Computed values

| compound | space group | system | theory | result |
|---|---|---|---|---|
| Cs2BaPu3O12 | P-1 | - | r2SCAN shifted to the HSE06 gap | theoretical onset above band gap 0.06 eV; onset of direct absorption at 10 per μm 3.56 eV; direct absorption at 589 nm 0.00 per μm; efficiency of an ideal solar cell 0.5 μm thick by direct absorption 7.5 % |
| Ru4Ir3 | P63/m | 99Ru Mössbauer spectrum | r²SCAN | mean isomer shift against Ru metal -0.07 mm/s |
| RaBe2N2 | I4/mcm | - | r²SCAN | field gradient Vzz (N) 3.48 ×10²¹ V/m²; field gradient's asymmetry (N) 0.50; quadrupole coupling size (N) 1.72 MHz; highest NQR line (N) 1.50 MHz |
| Li6Zn3(BO3)4 | P-1 | - | r²SCAN | nearest neighbours (B–O) 1.37 Å; nearest neighbours (Li–O) 1.88 Å; nearest neighbours (Zn–O) 1.92 Å |
| Ca5YPt6 | Cmmm | - | r²SCAN | interband ε2 (0.5 eV) 25; interband ε2 (0.75 eV) 39; interband ε2 (1 eV) 55; interband ε2 (1.25 eV) 45; interband ε2 (1.5 eV) 35; interband ε2 (2 eV) 12 |
| LiAcNbN3 | C2/c | - | r²SCAN | hole mass (at 7° from [10−1]) 0.71 m_e; hole mass (at 6° from [101]) 1.4 m_e; hole mass (along b) 1.8 m_e |
| Tl2TiSb2Se6 | C2/m | - | r2SCAN+SOC | valence spin splitting 0.00 meV; valence spin splitting coefficient α 0.00 eV Å; conduction spin splitting 0.00 meV; conduction spin splitting coefficient α 0.00 eV Å |
| SrYB12 | Fm-3m | - | r²SCAN | mean interband ε2 from 800 to 2500 nm 8.9 |
| LiCaBi | Pnma | - | r2SCAN+rVV10 | elastic constant (C11) 77.6 GPa; elastic constant (C12) 19.2 GPa; elastic constant (C13) 10.4 GPa; elastic constant (C22) 80.2 GPa; elastic constant (C23) 30.0 GPa; elastic constant (C33) 50.6 GPa |
| YZr2Zn | Immm | - | r²SCAN | interband ε2 (3 eV) 15; interband ε2 (5 eV) 7.0 |
| PbLaO2(NO3) | Cm | - | r2SCAN+rVV10 | theoretical least direct gap 2.55 eV; theoretical band gap with spin-orbit coupling 2.47 eV |
| Hf2ZrZnN | Cmcm | - | r²SCAN | shear modulus 98.1 GPa; Young's modulus 243 GPa; Poisson ratio 0.24; density 10.6 g/cm³; hydrostatic bulk modulus 155 GPa; universal anisotropy index 0.11 |